Simulation summary

When Mn4AuC2As(11-20) surface (space group P-6m2) (4.4 Å thin film) is calculated with r²SCAN, the work function is 4.66 eV.
We ran r²SCAN on Cr2Al(10-10) surface (space group P-3m1) (14.1 Å thin film) and found that its work function is 3.90 eV.